Calculated properties

formula & symmetry & case & method & remark & calculated electronic band gap [eV] \\
\hline
NaVBr$_6$ & F$\bar{4}$3m & - & HSE06 & - & 1.2 \\
MgCu$_2$SiSSe$_3$ & P1 & P1-type order, 50% pairs of dissimilar atoms & GW (G0W0 from HSE06) & - & 2.1 \\
Dy2CuGa & P4/mmm & -2.25% uniaxial strain along [001], other dimensions held & PBEsol+SOC & not the ground state & 0.0 \\
Ba$_2$MgCdAs$_4$ & I$\bar{4}$m2 & - & TPSSh & - & 0.4 \\
C6H5IN2 & P-1 & - & TASK & - & 1.6 \\
AgAu$_2$Pb & Cmc2$_1$ & same cell size and shape as AgAu$_2$Sn & HSE06 & - & 0.0 \\
SrCaTi$_2$O$_6$ & P4/mmm & same cell size and shape as SrCaHf$_2$O$_6$ & PBEsol & - & 1.6 \\
Li$_2$BeSnSe$_4$ & I$\bar{4}$ & at 0.5 GPa & r2SCAN & - & 2.4 \\